We ran Boltzmann equation in r2SCAN+U on Cr19NdO48 [R3] (temperature: 150) and found that its average frequency-normalised phonon broadening at 150 K from r2SCAN+U Boltzmann transport calculations is 2.20 %.